## amorphous-phase In2O3, In atom (bonded to 5 O at 2.05 to 2.30 Å), defect-free, quenched sample 5
r2SCAN results
remark: such values missed their lab check, which had only other elements; a learned potential made the glass
¹¹⁵In quadrupolar coupling constant C_Q: 257 MHz
quadrupolar asymmetry parameter ηQ: 0.20